First-principles data

S in P-1, at 1 GPa by PBEsol+D3 => hole mass (harmonic mean over directions) 2.332 m_e
sodium niobium sulfide NaNbS2 in P-6m2, (0001) plane strained biaxially by -2% by PBEsol => hole mass (harmonic mean over directions) 0.701 m_e, energy relative to the unstrained cell 9.248 meV/atom, mean in-plane stress, positive in tension -4.328 GPa